Calculated properties

With r2SCAN with independent particles and HSE06's gap, at long wavelengths, we obtain for K2SnP2 (potassium tin phosphide) [Ibam] (gap: HSE06, wavelength: 589, thickness: 500) a long-wave refractive index by independent particles of 2.42 and a long-wave birefringence by independent particles of 0.311.
Calculations on KSr3SnSb (potassium strontium tin antimonide) [Pmc21] (gap: G0W0, wavelength: 1064, thickness: 500) with r2SCAN+rVV10 with independent particles and G0W0's gap, at long wavelengths yield a long-wave refractive index by independent particles of 3.34 and a long-wave birefringence by independent particles of 0.025.
Calculations on HfGeTe4 [Pmn21] (gap: own, wavelength: 589, thickness: 500) with r2SCAN with independent particles and r2SCAN's gap, at long wavelengths yield a long-wave refractive index by independent particles of 3.46 and a long-wave birefringence by independent particles of 0.597.
Calculations on SrSb [P63/mmc] (gap: own, wavelength: 589, thickness: 500) with r2SCAN with independent particles and r2SCAN's gap, at long wavelengths yield a long-wave refractive index by independent particles of 3.34 and a long-wave birefringence by independent particles of 0.734.